Computed values

Crystal	Case	Functional	Remark	Through-thickness electric field in the film (positive along P, negative against it) [MV/cm]
polar o-phase (Pca21) HfO2 (111) layer between two grounded Cr (111) contacts	6 cation layers thick, bcc Cr strained to match the film, single domain with abrupt interfaces, polarization relative to cubic fluorite	RPBE on r2SCAN+rVV10 geometries	not checked against measurements; the electrode is strained by up to 5.6%; sensitive to spin	2.9
shorted metal-ferroelectric-metal structure of Pca2_1 Hf0.5Zr0.5O2(001) with Au(111) as top and bottom electrodes	film thickness 8 cation planes, chemically ordered alloy, face-centered cubic gold strained in-plane to match the film, atomically sharp interfaces, single-domain state, P measured from cubic fluorite	LDA on r2SCAN+rVV10 geometries	not checked against measurements; an electrode reconstructed	0.5